Simulation summary

GGA-PBEsol gives Mg2HfO4 in Pbam, No. 55 a volume of 11.3 Å³/atom. r²SCAN gives HfIr2In in Fm-3m, No. 225 a volume of 17.0 Å³/atom. HSE06 predicts that Sr6AgN in C2/m has a theoretical band gap of 0.00 eV. PET-OMat-S (machine-learned potential) gives Co2NiPt2Cu in I4/mmm, No. 139 a shear modulus (Hill average) of 85.24 GPa, a Young's modulus (Hill average) of 220.2 GPa, a highest zone-centre vibration of the computed cell of 248.2 cm⁻¹, an energy of mixing from Co2Pt3Cu and Co2Ni3Cu in the P4/mmm structure of -8.088 meV/atom, a Poisson's ratio (Hill average) of 0.291 and a longitudinal speed of sound in a polycrystal of 4.603 km/s. GGA-PBEsol gives TaTiRu3Co3 in P4mm, No. 99 a phonon-limited resistivity at 300 K of 34.0 μΩ cm. SCAN predicts that B3N2As in I-4m2 (+1.5% uniaxial strain along [110]) has a volume of 8.2 Å³/atom. PBEsol+D3(BJ)-ATM predicts that KRbNaBiF6 in F-43m, No. 216 has a mean electron mass of 1.21 m_e. r²SCAN gives LiHSe in Cc, No. 9 (uniaxial strain ε = +0.8% along [001]) a volume of 18.3 Å³/atom. GGA-PBEsol gives Sn2Cd2SSe3 in R3m, No. 160 a volume of 23.6 Å³/atom. optB88-vdW gives L12 Pt3Sn a density of states within about 0.4 eV of the Fermi level of 0.352 states/eV per atom. GGA-PBEsol predicts that cubic perovskite SrFeO3 in Pm-3m, No. 221 (uniaxial strain ε = +4.5% along [001]) has a lowest optical phonon at the zone centre (negative if imaginary) of 142.7 cm⁻¹. PET-OMat-S (machine-learned potential) gives RbHS in I4/m, No. 87 a volume of 23.9 Å³/atom.